Calculations on a single Cu adatom at an In-substituted B-type step of Cu(111), with every second edge atom replaced by In with r²SCAN+rVV10 (remark: this method missed its lab check on metal adatoms; the added element's arrangement is assumed; one such structure, met by chance) yield an adsorption energy of the atom from vacuum, after it has incorporated into or reconstructed the surface of -3.947 eV.
With r²SCAN+rVV10, we obtain for a single Ru adatom on a pseudomorphic Cu bilayer on Ru(0001) (remark: this method missed its lab check on metal adatoms; the added element's arrangement is assumed; one such structure, met by chance) an adsorption energy of the atom from vacuum, after it has incorporated into or reconstructed the surface of -4.430 eV.
Calculations on a Mo monomer on bare InP(110) with r²SCAN+rVV10 (remark: this method missed its lab check on metal adatoms; functionals disagree on its spin; one such structure, met by chance) yield an adsorption energy of the atom from vacuum, after it has incorporated into or reconstructed the surface of -3.448 eV.
With r²SCAN+rVV10, we obtain for a single Ir adatom at an Si-substituted B-type step of Ir(111), with every second edge atom replaced by Si (remark: this method missed its lab check on metal adatoms; the program warned about an electronic state; the added element's arrangement is assumed; one such structure, met by chance) an adsorption energy of the atom from vacuum, after it has incorporated into or reconstructed the surface of -6.937 eV.
With PBEsol, we obtain for a single Rh adatom at an Sn-substituted B-type step of Rh(111), with every second edge atom replaced by Sn (remark: the same calculation in r2SCAN+rVV10 missed its lab check on metal adatoms; the added element's arrangement is assumed; one such structure, met by chance) an adsorption energy of the atom from vacuum, after it has incorporated into or reconstructed the surface of -6.444 eV.
Calculations on a single Mo adatom on the W_0.75Pb_0.25 top layer of W(110) with r²SCAN+rVV10 (remark: this method missed its lab check on metal adatoms; the added element's arrangement is assumed; one such structure, met by chance) yield an adsorption energy of the atom from vacuum, after it has incorporated into or reconstructed the surface of -7.067 eV.